* MoF6* ⟶ MoF5* + F* on a 14.8 nm⁻² F-precovered, Si-terminated Mo3Si(110) surface, simulation cell of 1.35 nm² in the surface plane: rev-vdW-DF2 (remark: the layer has a lower arrangement that the search missed; the saddle has no imaginary mode on a rigid slab; the surface itself rearranges; the layer rearranges into a higher form than its reference, and a lower one may exist; may include a further rebuilding of the surface) stretched Mo-F bond length in the TS geometry (bond breaking) 3.18 angstrom, transition-state net Bader charge of the adsorbate -1.05 e, ZPE(TS) − ZPE(reactant state) -0.02 eV